MnNiGeSn (space group #216) by AM05 => volume 15.9 Å³/atom
L12 Ni3Ge by PBE => volume 11.5 Å³/atom